{"formula": "monoclinic MoMg2Li3O6", "sg": "C2/m, No. 12", "xc": "HSE06", "calculated minimum direct energy gap [eV]": 2.03}
{"formula": "monoclinic Hf2Se3", "sg": "P21/m, No. 11", "xc": "r2SCAN", "average atomic basin volume of hafnium from Bader analysis [Å³]": 14.2, "average atomic basin volume of selenium from Bader analysis [Å³]": 29.3}
{"formula": "monoclinic Ag8Se2S", "sg": "Cm, No. 8", "xc": "r2SCAN shifted to the HSE06 gap", "calculated absorption onset relative to the band gap [eV]": 0.19, "photon energy at which the direct absorption coefficient reaches 10 μm⁻¹ [eV]": 0.86, "direct absorption coefficient at 589 nm [per μm]": 52, "theoretical maximum power conversion efficiency of a 0.5 μm thick solar cell from direct absorption [%]": 12.6}
{"formula": "tetragonal Rh4Ni4Co", "sg": "I4/mmm, No. 139", "xc": "r2SCAN", "interband ε2 at 3 eV": 14, "interband ε2 at 5 eV": 4.9}
{"formula": "triclinic Mn3Li2O7", "sg": "P-1, No. 2", "xc": "r2SCAN+U", "Weiss temperature θW [K]": 70}
{"formula": "tetragonal AlIn5Hf4", "sg": "P4/m, No. 83", "xc": "r2SCAN", "n(Al 3p) per atom summed over filled states": 2.0, "DOS-weighted average of E − EF over occupied Al 3p states [eV]": -3.53}
{"formula": "triclinic C14H14B2N2NiO8S4", "sg": "P-1, No. 2", "xc": "r2SCAN+rVV10", "Vzz at the N nucleus [×10²¹ V/m²]": 1.83, "(Vxx − Vyy)/Vzz at the N site": 0.70, "N quadrupolar coupling constant CQ (absolute value) [MHz]": 0.903, "max. NQR freq. (N) [MHz]": 0.836, "Vzz at the Ni nucleus [×10²¹ V/m²]": -15.6, "(Vxx − Vyy)/Vzz at the Ni site": 0.10}
{"formula": "orthorhombic Pt3BaGeSb", "sg": "Cmcm, No. 63", "xc": "r2SCAN", "ρ × λ (worst axis) [×10⁻¹⁶ Ω m²]": 35.5}